Simulation summary

DFT (PBE) gives cubic BaZrO<sub>3</sub> in Pm-3m (under biaxial strain of +3% in the (001) plane, other dimensions fixed) an energy relative to the unstrained cell of 27.57 meV/atom and a mean in-plane stress, positive in tension of 9.227 GPa.

PET-OMat-S (machine-learned potential) gives Nb<sub>5</sub>P<sub>6</sub> in P6<sub>3</sub>/mcm a volume of 17.2 Å³/atom.

DFT (PBEsol) gives BeAu<sub>4</sub>O<sub>6</sub> in R-3m (using the BeCu<sub>4</sub>O<sub>6</sub> cell parameters) (remark: doubtful) a density of states within about 0.4 eV of the Fermi level of 0.380 states/eV per atom.

DFT (r2SCAN) gives Sc<sub>4</sub>InBN<sub>6</sub> in P3m1 a mean electron effective mass of 0.32 m_e.